Formula  System  Theory  Result
an isolated pair of neutral Mg and Cr atoms  lowest electronic state found  scalar-relativistic r2SCAN  highest occupied one-electron energy level at an internuclear separation of 1 Å -3.15 eV; highest occupied one-electron energy level at an internuclear separation of 1.1 Å -3.00 eV; highest occupied one-electron energy level at an internuclear separation of 1.2 Å -2.81 eV; highest occupied one-electron energy level at an internuclear separation of 1.3 Å -3.08 eV; highest occupied one-electron energy level at an internuclear separation of 1.4 Å -3.03 eV; highest occupied one-electron energy level at an internuclear separation of 1.5 Å -2.95 eV
an isolated pair of neutral Si and Ba atoms  lowest electronic state found  scalar-relativistic r2SCAN  highest occupied one-electron energy level at an internuclear separation of 1.2 Å -3.92 eV; highest occupied one-electron energy level at an internuclear separation of 1.3 Å -3.93 eV; highest occupied one-electron energy level at an internuclear separation of 1.4 Å -3.92 eV; highest occupied one-electron energy level at an internuclear separation of 1.5 Å -3.88 eV; highest occupied one-electron energy level at an internuclear separation of 1.6 Å -3.81 eV; highest occupied one-electron energy level at an internuclear separation of 1.8 Å -3.59 eV
neutral In atom interacting with a neutral Bi atom in vacuum  putative electronic ground state  scalar-relativistic r2SCAN  highest occupied one-electron energy level at an internuclear separation of 0.4 Å -4.18 eV; highest occupied one-electron energy level at an internuclear separation of 0.45 Å -3.49 eV; highest occupied one-electron energy level at an internuclear separation of 0.5 Å -3.81 eV; highest occupied one-electron energy level at an internuclear separation of 0.6 Å -3.95 eV; highest occupied one-electron energy level at an internuclear separation of 0.7 Å -2.69 eV; highest occupied one-electron energy level at an internuclear separation of 0.8 Å -1.72 eV
Cs–Cs pair (neutral atoms, isolated)  putative electronic ground state  scalar-relativistic r2SCAN  highest occupied one-electron energy level at an internuclear separation of 2.4 Å -2.48 eV; highest occupied one-electron energy level at an internuclear separation of 2.6 Å -2.44 eV; highest occupied one-electron energy level at an internuclear separation of 2.8 Å -2.44 eV; highest occupied one-electron energy level at an internuclear separation of 3 Å -2.44 eV; highest occupied one-electron energy level at an internuclear separation of 3.25 Å -2.46 eV; highest occupied one-electron energy level at an internuclear separation of 3.5 Å -2.47 eV
an isolated pair of neutral V and Ni atoms  lowest electronic state found  scalar-relativistic r2SCAN  highest occupied one-electron energy level at an internuclear separation of 0.5 Å -4.05 eV; highest occupied one-electron energy level at an internuclear separation of 0.6 Å -2.28 eV; highest occupied one-electron energy level at an internuclear separation of 0.7 Å -4.10 eV; highest occupied one-electron energy level at an internuclear separation of 0.8 Å -4.17 eV; highest occupied one-electron energy level at an internuclear separation of 0.9 Å -3.22 eV; highest occupied one-electron energy level at an internuclear separation of 1 Å -3.37 eV
an isolated pair of neutral Co and Pt atoms  lowest electronic state found  scalar-relativistic r2SCAN  highest occupied one-electron energy level at an internuclear separation of 0.8 Å -4.65 eV; highest occupied one-electron energy level at an internuclear separation of 0.9 Å -4.69 eV; highest occupied one-electron energy level at an internuclear separation of 1 Å -4.71 eV; highest occupied one-electron energy level at an internuclear separation of 1.1 Å -4.61 eV; highest occupied one-electron energy level at an internuclear separation of 1.2 Å -4.44 eV; highest occupied one-electron energy level at an internuclear separation of 1.3 Å -4.36 eV
an isolated pair of neutral Kr and Pt atoms  lowest electronic state found  scalar-relativistic r2SCAN  highest occupied one-electron energy level at an internuclear separation of 1.4 Å -5.78 eV; highest occupied one-electron energy level at an internuclear separation of 1.5 Å -5.74 eV; highest occupied one-electron energy level at an internuclear separation of 1.6 Å -5.72 eV; highest occupied one-electron energy level at an internuclear separation of 1.8 Å -5.68 eV; highest occupied one-electron energy level at an internuclear separation of 2 Å -5.11 eV; highest occupied one-electron energy level at an internuclear separation of 2.2 Å -4.72 eV
neutral Te atom interacting with a neutral I atom in vacuum  putative electronic ground state  scalar-relativistic r2SCAN  highest occupied one-electron energy level at an internuclear separation of 1.4 Å -3.62 eV; highest occupied one-electron energy level at an internuclear separation of 1.5 Å -3.75 eV; highest occupied one-electron energy level at an internuclear separation of 1.6 Å -3.87 eV; highest occupied one-electron energy level at an internuclear separation of 1.8 Å -4.15 eV; highest occupied one-electron energy level at an internuclear separation of 2 Å -4.46 eV; highest occupied one-electron energy level at an internuclear separation of 2.2 Å -4.78 eV
neutral Si atom interacting with a neutral Y atom in vacuum  putative electronic ground state  scalar-relativistic r2SCAN  highest occupied one-electron energy level at an internuclear separation of 1.8 Å -3.54 eV; highest occupied one-electron energy level at an internuclear separation of 2 Å -3.93 eV; highest occupied one-electron energy level at an internuclear separation of 2.2 Å -3.67 eV
an isolated pair of neutral Cd and La atoms  lowest electronic state found  scalar-relativistic r2SCAN  highest occupied one-electron energy level at an internuclear separation of 2.4 Å -3.18 eV; highest occupied one-electron energy level at an internuclear separation of 2.6 Å -3.26 eV; highest occupied one-electron energy level at an internuclear separation of 2.8 Å -3.29 eV; highest occupied one-electron energy level at an internuclear separation of 3 Å -3.33 eV
neutral La atom interacting with a neutral Tl atom in vacuum  putative electronic ground state  scalar-relativistic r2SCAN  highest occupied one-electron energy level at an internuclear separation of 2.6 Å -3.19 eV; highest occupied one-electron energy level at an internuclear separation of 2.8 Å -3.14 eV
neutral Li atom interacting with a neutral Xe atom in vacuum  putative electronic ground state  scalar-relativistic r2SCAN  highest occupied one-electron energy level at an internuclear separation of 1.4 Å -2.79 eV; highest occupied one-electron energy level at an internuclear separation of 1.5 Å -2.72 eV; highest occupied one-electron energy level at an internuclear separation of 1.6 Å -2.66 eV; highest occupied one-electron energy level at an internuclear separation of 1.8 Å -2.58 eV; highest occupied one-electron energy level at an internuclear separation of 2 Å -2.55 eV; highest occupied one-electron energy level at an internuclear separation of 2.2 Å -2.56 eV
neutral Li atom interacting with a neutral Cu atom in vacuum  putative electronic ground state  scalar-relativistic r2SCAN  highest occupied one-electron energy level at an internuclear separation of 1.3 Å -4.68 eV; highest occupied one-electron energy level at an internuclear separation of 1.4 Å -4.73 eV; highest occupied one-electron energy level at an internuclear separation of 1.5 Å -4.73 eV; highest occupied one-electron energy level at an internuclear separation of 1.6 Å -4.69 eV; highest occupied one-electron energy level at an internuclear separation of 1.8 Å -4.53 eV
neutral Mn atom interacting with a neutral Te atom in vacuum  putative electronic ground state  scalar-relativistic r2SCAN  highest occupied one-electron energy level at an internuclear separation of 0.7 Å -5.08 eV; highest occupied one-electron energy level at an internuclear separation of 0.8 Å -4.21 eV; highest occupied one-electron energy level at an internuclear separation of 0.9 Å -5.87 eV; highest occupied one-electron energy level at an internuclear separation of 1 Å -5.22 eV; highest occupied one-electron energy level at an internuclear separation of 1.1 Å -5.11 eV; highest occupied one-electron energy level at an internuclear separation of 1.2 Å -4.89 eV
neutral Be atom interacting with a neutral Hf atom in vacuum  putative electronic ground state  scalar-relativistic r2SCAN  highest occupied one-electron energy level at an internuclear separation of 1 Å -4.97 eV; highest occupied one-electron energy level at an internuclear separation of 1.1 Å -4.99 eV; highest occupied one-electron energy level at an internuclear separation of 1.2 Å -4.98 eV; highest occupied one-electron energy level at an internuclear separation of 1.3 Å -4.90 eV; highest occupied one-electron energy level at an internuclear separation of 1.4 Å -4.71 eV; highest occupied one-electron energy level at an internuclear separation of 1.5 Å -4.42 eV
neutral Al atom interacting with a neutral Tl atom in vacuum  putative electronic ground state  scalar-relativistic r2SCAN  highest occupied one-electron energy level at an internuclear separation of 2 Å -4.71 eV; highest occupied one-electron energy level at an internuclear separation of 2.2 Å -4.48 eV; highest occupied one-electron energy level at an internuclear separation of 2.4 Å -4.26 eV
neutral Cr atom interacting with a neutral Bi atom in vacuum  putative electronic ground state  scalar-relativistic r2SCAN  highest occupied one-electron energy level at an internuclear separation of 2.2 Å -5.11 eV; highest occupied one-electron energy level at an internuclear separation of 2.4 Å -5.05 eV
an isolated pair of neutral Te and Ba atoms  lowest electronic state found  scalar-relativistic r2SCAN  highest occupied one-electron energy level at an internuclear separation of 0.8 Å -3.76 eV; highest occupied one-electron energy level at an internuclear separation of 0.9 Å -3.66 eV; highest occupied one-electron energy level at an internuclear separation of 1 Å -3.08 eV; highest occupied one-electron energy level at an internuclear separation of 1.1 Å -2.43 eV; highest occupied one-electron energy level at an internuclear separation of 1.2 Å -2.51 eV; highest occupied one-electron energy level at an internuclear separation of 1.3 Å -2.32 eV
neutral Ar atom interacting with a neutral Re atom in vacuum  putative electronic ground state  scalar-relativistic r2SCAN  highest occupied one-electron energy level at an internuclear separation of 0.7 Å -5.90 eV; highest occupied one-electron energy level at an internuclear separation of 0.8 Å -5.13 eV; highest occupied one-electron energy level at an internuclear separation of 0.9 Å -4.57 eV; highest occupied one-electron energy level at an internuclear separation of 1 Å -5.23 eV; highest occupied one-electron energy level at an internuclear separation of 1.1 Å -4.54 eV; highest occupied one-electron energy level at an internuclear separation of 1.2 Å -4.38 eV
neutral H atom interacting with a neutral Mg atom in vacuum  putative electronic ground state  scalar-relativistic r2SCAN  highest occupied one-electron energy level at an internuclear separation of 1.2 Å -3.86 eV; highest occupied one-electron energy level at an internuclear separation of 1.3 Å -3.94 eV; highest occupied one-electron energy level at an internuclear separation of 1.4 Å -4.02 eV
an isolated pair of neutral Ne and W atoms  lowest electronic state found  scalar-relativistic r2SCAN  highest occupied one-electron energy level at an internuclear separation of 0.25 Å -5.00 eV; highest occupied one-electron energy level at an internuclear separation of 0.3 Å -4.22 eV; highest occupied one-electron energy level at an internuclear separation of 0.35 Å -3.98 eV; highest occupied one-electron energy level at an internuclear separation of 0.4 Å -3.98 eV; highest occupied one-electron energy level at an internuclear separation of 0.45 Å -3.97 eV; highest occupied one-electron energy level at an internuclear separation of 0.5 Å -3.91 eV
neutral Mo atom interacting with a neutral Bi atom in vacuum  putative electronic ground state  scalar-relativistic r2SCAN  highest occupied one-electron energy level at an internuclear separation of 0.4 Å -2.98 eV; highest occupied one-electron energy level at an internuclear separation of 0.45 Å -3.06 eV; highest occupied one-electron energy level at an internuclear separation of 0.5 Å -4.29 eV; highest occupied one-electron energy level at an internuclear separation of 0.6 Å -4.03 eV; highest occupied one-electron energy level at an internuclear separation of 0.7 Å -4.11 eV; highest occupied one-electron energy level at an internuclear separation of 0.8 Å -4.10 eV
an isolated pair of neutral Ar and Mo atoms  lowest electronic state found  scalar-relativistic r2SCAN  highest occupied one-electron energy level at an internuclear separation of 0.6 Å -4.73 eV; highest occupied one-electron energy level at an internuclear separation of 0.7 Å -4.78 eV; highest occupied one-electron energy level at an internuclear separation of 0.8 Å -4.50 eV; highest occupied one-electron energy level at an internuclear separation of 0.9 Å -4.86 eV; highest occupied one-electron energy level at an internuclear separation of 1 Å -4.48 eV; highest occupied one-electron energy level at an internuclear separation of 1.1 Å -4.67 eV
neutral Be atom interacting with a neutral Ar atom in vacuum  putative electronic ground state  scalar-relativistic r2SCAN  highest occupied one-electron energy level at an internuclear separation of 1.3 Å -3.72 eV; highest occupied one-electron energy level at an internuclear separation of 1.4 Å -3.72 eV; highest occupied one-electron energy level at an internuclear separation of 1.5 Å -3.74 eV; highest occupied one-electron energy level at an internuclear separation of 1.6 Å -3.80 eV; highest occupied one-electron energy level at an internuclear separation of 1.8 Å -4.00 eV; highest occupied one-electron energy level at an internuclear separation of 2 Å -4.30 eV
an isolated pair of neutral Y and Cs atoms  lowest electronic state found  scalar-relativistic r2SCAN  highest occupied one-electron energy level at an internuclear separation of 2.4 Å -2.89 eV; highest occupied one-electron energy level at an internuclear separation of 2.6 Å -2.91 eV; highest occupied one-electron energy level at an internuclear separation of 2.8 Å -2.83 eV; highest occupied one-electron energy level at an internuclear separation of 3 Å -2.69 eV; highest occupied one-electron energy level at an internuclear separation of 3.25 Å -2.48 eV
neutral Li atom interacting with a neutral Mg atom in vacuum  putative electronic ground state  scalar-relativistic r2SCAN  highest occupied one-electron energy level at an internuclear separation of 2 Å -2.65 eV; highest occupied one-electron energy level at an internuclear separation of 2.2 Å -2.92 eV; highest occupied one-electron energy level at an internuclear separation of 2.4 Å -2.95 eV; highest occupied one-electron energy level at an internuclear separation of 2.6 Å -3.00 eV
an isolated pair of neutral Cl and Pd atoms  lowest electronic state found  scalar-relativistic r2SCAN  highest occupied one-electron energy level at an internuclear separation of 1.2 Å -5.62 eV; highest occupied one-electron energy level at an internuclear separation of 1.3 Å -5.52 eV; highest occupied one-electron energy level at an internuclear separation of 1.4 Å -5.50 eV; highest occupied one-electron energy level at an internuclear separation of 1.5 Å -5.52 eV; highest occupied one-electron energy level at an internuclear separation of 1.6 Å -5.57 eV; highest occupied one-electron energy level at an internuclear separation of 1.8 Å -5.63 eV
neutral Be atom interacting with a neutral Al atom in vacuum  putative electronic ground state  scalar-relativistic r2SCAN  highest occupied one-electron energy level at an internuclear separation of 0.6 Å -5.51 eV; highest occupied one-electron energy level at an internuclear separation of 0.7 Å -5.29 eV; highest occupied one-electron energy level at an internuclear separation of 0.8 Å -5.16 eV; highest occupied one-electron energy level at an internuclear separation of 0.9 Å -5.09 eV; highest occupied one-electron energy level at an internuclear separation of 1 Å -5.06 eV; highest occupied one-electron energy level at an internuclear separation of 1.1 Å -5.05 eV
neutral Li atom interacting with a neutral Ge atom in vacuum  putative electronic ground state  scalar-relativistic r2SCAN  highest occupied one-electron energy level at an internuclear separation of 0.07 Å -7.29 eV; highest occupied one-electron energy level at an internuclear separation of 0.1 Å -7.23 eV; highest occupied one-electron energy level at an internuclear separation of 0.125 Å -7.11 eV; highest occupied one-electron energy level at an internuclear separation of 0.15 Å -6.95 eV; highest occupied one-electron energy level at an internuclear separation of 0.2 Å -6.72 eV; highest occupied one-electron energy level at an internuclear separation of 0.25 Å -6.64 eV
neutral Ar atom interacting with a neutral Fe atom in vacuum  putative electronic ground state  scalar-relativistic r2SCAN  highest occupied one-electron energy level at an internuclear separation of 0.2 Å -4.32 eV; highest occupied one-electron energy level at an internuclear separation of 0.25 Å -5.86 eV; highest occupied one-electron energy level at an internuclear separation of 0.3 Å -3.91 eV; highest occupied one-electron energy level at an internuclear separation of 0.35 Å -4.46 eV; highest occupied one-electron energy level at an internuclear separation of 0.4 Å -4.49 eV; highest occupied one-electron energy level at an internuclear separation of 0.45 Å -4.58 eV
neutral W atom interacting with a neutral Re atom in vacuum  putative electronic ground state  scalar-relativistic r2SCAN  highest occupied one-electron energy level at an internuclear separation of 0.45 Å -3.37 eV; highest occupied one-electron energy level at an internuclear separation of 0.5 Å -3.61 eV; highest occupied one-electron energy level at an internuclear separation of 0.6 Å -3.14 eV; highest occupied one-electron energy level at an internuclear separation of 0.7 Å -3.10 eV; highest occupied one-electron energy level at an internuclear separation of 0.8 Å -3.66 eV; highest occupied one-electron energy level at an internuclear separation of 0.9 Å -3.76 eV
neutral H atom interacting with a neutral Ag atom in vacuum  putative electronic ground state  scalar-relativistic r2SCAN  highest occupied one-electron energy level at an internuclear separation of 0.05 Å -5.69 eV; highest occupied one-electron energy level at an internuclear separation of 0.07 Å -5.67 eV; highest occupied one-electron energy level at an internuclear separation of 0.1 Å -5.67 eV; highest occupied one-electron energy level at an internuclear separation of 0.125 Å -5.69 eV; highest occupied one-electron energy level at an internuclear separation of 0.15 Å -5.71 eV; highest occupied one-electron energy level at an internuclear separation of 0.2 Å -5.72 eV